First-principles data

According to EAM (force field), Ag3Cu2 (P4/nmm) (remark: without LO-TO splitting) has a highest optical phonon frequency at Γ of 225 cm^-1.

At the MACE-MPA-0 (machine-learned potential) level, Sr$_2$La$_4$Sn$_3$O$_2$ (No. 139) (remark: without LO-TO splitting) shows a highest optical phonon frequency at Γ of 233 cm^-1.

According to MACE-MPA-0 (machine-learned potential), NiAu5Cu6 (Cmmm) (remark: without LO-TO splitting) has a highest optical phonon frequency at Γ of 196 cm^-1.

According to MACE-MPA-0 (machine-learned potential), AgCoF$_4$ (No. 65) (remark: not the ground state; without LO-TO splitting) has a highest optical phonon frequency at Γ of 436 cm^-1.